| compound | space group | system | theory | mass of H₂O taken up from ice in the first step relative to the material's initial mass [%] |
|---|---|---|---|---|
| U3P3S | R3c | species: ice, start: crystal | GGA-PBE | 0.8 |